Compound & Functional & Remark & Barrier height from the adsorbed reactant to the transition state [eV] \\
\hline
CH$_3$CCHC(ads) → CH$_2$CCHC(ads) + H(ads) on the Ru(10$\bar{1}$1) surface & rev-vdW-DF2 & this method missed its lab check & 0.42 \\